Calculated properties

Q: What does rev-vdW-DF2//r²SCAN+rVV10 give for the reaction Mo(CO)6 → Mo(CO)5* + CO (neutral ligand's displacement) on silanol-terminated SiO₂(101) in the α-cristobalite structure, αOH = 4.9 OH/nm² (single silanols only) (cell cross-section 1.63 nm² parallel to the surface) (remark: not checked against measurements)?
A: The activation barrier relative to the adsorbed state is 1.33 eV, the ETS − E(separated reactants) is 0.90 eV, the ΔE‡_rev (adsorbed products) is 0.51 eV and the overall reaction barrier, maximum energy rise from any state to a subsequent state, including product desorption is 1.33 eV.

Q: What does rev-vdW-DF2//r²SCAN+rVV10 give for the reaction RuEt(CO)2* + H2 → RuH(CO)2* + C2H6 (with further changes of bonds) on Si(100)-(2×1), with one H on each dimer atom, carrying the product of Si-H* + RuCpEt(CO)2 → Si-RuEt(CO)2* + CpH (cell footprint 1.18 nm²) (remark: not checked against measurements; a lower path may exist; includes a rearrangement of the surface)?
A: The activation energy from the adsorbed state is 0.70 eV.